Simulation summary

GGA-PBE predicts that Ag3CuCo2Sn2 (Amm2) (remark: doubtful) has a DOS within ~0.2 eV of EF of 0.704 states/eV per atom.
PW91 predicts that CuAu-type NaBi has a DOS within ~0.2 eV of EF of 0.402 states/eV per atom, a shear modulus (VRH average) of 15.21 GPa, a Hill Young's modulus EH of 38.95 GPa, a stiffness matrix element C11 of 73.23 GPa, a stiffness matrix element C12 of 10.44 GPa and a stiffness matrix element C13 of 13.77 GPa.
GGA-PBE predicts that ordered Sn0.5Ge0.5Te (Pmn2_1) (biaxially strained by -2.25% in the (010) plane) (remark: doubtful) has a DOS within ~0.2 eV of EF of 0.059 states/eV per atom.
LDA predicts that rock-salt hafnium nitride (Fm-3m) has a DOS within ~0.2 eV of EF of 0.293 states/eV per atom, a mean carrier speed at the Fermi energy of 11.27 10⁵ m/s, a shear modulus (VRH average) of 177.8 GPa, a Hill Young's modulus EH of 447.9 GPa, a stiffness matrix element C11 of 691.8 GPa and a stiffness matrix element C12 of 119.7 GPa. Measurements on HfN (Fm-3m) find a shear modulus of 174 GPa (rock salt), a Young's modulus of 420 GPa (ceramic, 298 K, 5% porosity), a C11 of 679 GPa (rock salt) and a C12 of 119 GPa (rock salt).
GGA-PBE gives Hf3BC2 (I4/mmm) (P = 12 GPa) a DOS within ~0.2 eV of EF of 0.259 states/eV per atom.
GGA-PBE predicts that CSi5 (I-4m2) has a DOS within ~0.2 eV of EF of 0.057 states/eV per atom.
GGA-PBEsol predicts that NiAl2 (P-3m1) has a DOS within ~0.2 eV of EF of 0.419 states/eV per atom.
GGA-PBEsol gives Cu2CdSiO4 (P-3m1) (lattice fixed to that of Cu2ZnSiO4) a DOS within ~0.2 eV of EF of 0.364 states/eV per atom and a largest on-site spin moment of 0.000 μB.
GGA-PBEsol predicts that an isolated sheet of ordered AuGaS1.5Te0.5 has a DOS within ~0.2 eV of EF of 0.222 states/eV per atom.
revPBE predicts that Au2Cl3 (R-3c) (lattice fixed to that of Li2Cl3) has a DOS within ~0.2 eV of EF of 0.716 states/eV per atom.
rSCAN predicts that CoPt2Ni (R3m) has a DOS within ~0.2 eV of EF of 0.962 states/eV per atom, a mean carrier speed at the Fermi energy of 4.073 10⁵ m/s, a degree of spin polarisation around EF of -62.21 % and a largest on-site spin moment of 2.046 μB.
PW91 gives BaSrMgReO6 (F-43m) (uniaxial strain ∥ [001]: -0.75%) a DOS within ~0.2 eV of EF of 0.390 states/eV per atom, a degree of spin polarisation around EF of 76.81 % and a largest on-site spin moment of 0.655 μB.
LAK predicts that Ag2In (P63/mmc) has a DOS within ~0.2 eV of EF of 0.206 states/eV per atom.
GGA-PBEsol predicts that an isolated sheet of vanadium disulfide (lattice fixed to that of SnS2) has a DOS within ~0.2 eV of EF of 1.145 states/eV per atom, a degree of spin polarisation around EF of 97.15 % and a largest on-site spin moment of 1.203 μB.
GGA-PBEsol gives HfNbCN (P4/mmm) (+1% biaxial strain in the (001) plane) a DOS within ~0.2 eV of EF of 0.351 states/eV per atom, a mean carrier speed at the Fermi energy of 8.027 10⁵ m/s, an energy difference ΔE with respect to the unstrained lattice of 4.889 meV per atom and a mean in-plane stress (negative in compression) of 7.028 GPa.
GGA-PBE gives RuPdNi2Si4 (Pm) (+2.25% [010] uniaxial strain, lateral dimensions fixed) a DOS within ~0.2 eV of EF of 0.285 states/eV per atom.